[DD-r²SCAN] antiferrodistortive STO, manganese substituting for titanium, net spin 4 μB at charge -1 and 5 μB at charge -2 (remark: depends on the cell's size; may include a distortion of the host itself; such values missed their lab check): lattice relaxation energy in charge state -1, starting from the relaxed structure of charge state -2 = 1.31 eV, Huang–Rhys factor in charge state -1, starting from the geometry of charge state -2 = 34, effective phonon energy ħΩ in charge state -1, along the -1/-2 configuration coordinate = 33 meV, effective phonon energy ħΩ in charge state -2, along the -1/-2 configuration coordinate = 33 meV, spectral width of the emission at T = 0 K (h⁺ capture, initial q = -2) = 0.56 eV
[HSE06 hybrid DFT] sinoite (disilicon dinitride oxide), aluminum–aluminum defect pair (Al(Si)–Al(Si)), charge -1, spin 1/2, about C1 symmetry, nucleus: Si with 1 O at 1.63 Å and 3 N at 1.71 to 1.73 Å, 4.33 Å from the atom with the most spin: spin-up minus spin-down electron count in the atom's Voronoi cell = 0.002 electrons, Ns↑ − Ns↓ in the atom's PAW sphere = 0.001 electrons, Np↑ − Np↓ in the atom's PAW sphere = 0.001 electrons, d-projected spin magnetization within the atom's PAW sphere = 0.001 electrons
[HSE06-D3//r²SCAN+rVV10] NO on alpha-cristobalite SiO2(101) bearing 4.9 surface Si-CH3 groups per nm², coverage 0.61 per nm², intact (remark: not checked against measurements; at best metastable, as a reacted form is lower in r2SCAN+rVV10): adsorption energy (negative if bound) = -0.14 eV
[r2SCAN meta-GGA] interstitially incorporated Ti in amorphous HfSiO4, charge +3, mean over cells' lowest sites (remark: this method missed its lab check; a learned potential made the glass): minimum interatomic distance to Ti = 1.91 angstrom
[RPBE+D4] C diffusion along the coincidence interface of Cu(111) with two sheets of 2H-MoS2, matched at 19:12 surface cells, rotated by 6.6°, MoS2 strained by -0.2% and -0.2% (remark: the same calculation in r2SCAN missed its lab check; an idealized interface): ΔE_seg (reference: most stable solute site in bulk Cu, negative = segregation favored) = -0.21 eV
[HSE06 on r²SCAN geometries] a-InGaZnO4 (cooling rate 270 K/ps), O atom (neighbours Zn at 1.97 Å (which has 4 O), Zn at 1.99 Å (4 O), In at 2.16 Å (4 O), Zn at 2.24 Å (4 O); 4.4 Å from the defect) at an O vacancy holding one H (charge 0; as H on metal; the missing O was bonded to 1 In and 2 Ga; nearest metals Ga at 1.7 Å, Ga at 1.7 Å, Zn at 2.9 Å, In at 3.4 Å and Zn at 3.5 Å) (remark: a learned potential made the glass; this form is never the stable one in HSE06): Ns↑ − Ns↓ in the atom's PAW sphere = 0.009 electrons, np↑ − np↓ within the atomic PAW sphere = 0.096 electrons
[HSE06-D3//r²SCAN+rVV10] TaCl5 adsorbed at the hydroxylated (111) facet of bixbyite-structured In2O3 bearing 3.4 bridging OH groups per nm², coverage 0.56 per nm², intact (remark: not checked against measurements; a bond of the surface opens): adsorption energy (negative if bound) = -3.51 eV
[r²SCAN on HSE06 geometries] diamond cubic silicon in #227, gold–bismuth defect pair (Au(Si)–Bi(Si)), charge +1, spin 3/2, about C3v symmetry, nucleus: Si with 3 Si at 2.34 Å and 1 Bi at 2.62 Å, 4.41 Å from the atom with the most spin, mean of 3 alike (remark: the ground state is unsure; the isotropic part lacks core polarization): ²⁹Si isotropic hyperfine coupling constant = -3.65 MHz, anisotropic ²⁹Si hyperfine constant b (A∥ = a + 2b) = -2.37 MHz
[GGA-PBEsol] clean Ge(001)-2×1, band of the antisymmetric Ge-H stretch of GeH3 bonded to Ge (2 modes per cell) at the reacting site after the step GeH4(g) → GeH3* + H* (at the two atoms of one dimer (bare Ge and bare Ge)), 2.6 nm² cell (remark: the product may have lower forms): harmonic vibrational frequency (intensity-weighted average) = 2084 1/cm
[r2SCAN meta-GGA] amorphous In-Ga-O with In:Ga = 1:2, O atom (bonded to 3 Ga at 1.84 to 1.98 Å), defect-free, quenched sample 4 (remark: such values missed their lab check; a learned potential made the glass): ¹⁷O quadrupole coupling constant (C_Q) = 5.77 MHz, ηQ = 0.58
[RPBE//rev-vdW-DF2] an adlayer of vtms on Al/Cu-terminated θ-CuAl2(101), 1.88 nm² cell, vtms: vinyltrimethylsilane, SiC5H12 (remark: not checked against measurements; the surface itself rearranges; a forced packing, past saturation): coverage-averaged adsorption energy at 3.7/nm², per adsorbate, negative when stable = 1.38 eV, coverage-averaged adsorption energy at 4.3/nm², per adsorbate, negative when stable = 2.00 eV
[GGA-PBEsol] bare Rh(111) surface, band of the bend of CH bonded to two C and Rh (the 5th highest in wavenumber of 6 such; 2 modes per cell) at the reacting site after the step RuCp2 → Ru(C5H5)* + C5H5*, 1.0 nm² cell (remark: such values missed their lab check in r2SCAN+rVV10; the product may have lower forms): harmonic vibrational frequency (intensity-weighted average) = 861 1/cm